Calculated properties

We ran PET-OMAD-S (machine-learned potential) on GaSc₂N₃ (P3m1) and found that its lowest optical phonon at the zone centre (negative if imaginary) is 97.92 cm⁻¹.

When CdZnZrSc (I4/mmm) (on the lattice of YZrZnCd) is calculated with HSE06, the lowest optical phonon at the zone centre (negative if imaginary) is 75.60 cm⁻¹.